Calculated properties

1. ScTi2Nb (P4/mmm): DFT (r2SCAN) perceptual lightness L* 77, a* coordinate in CIELAB color space -1, CIELAB b* (+ yellow, − blue) 1, C* (CIELAB color) 2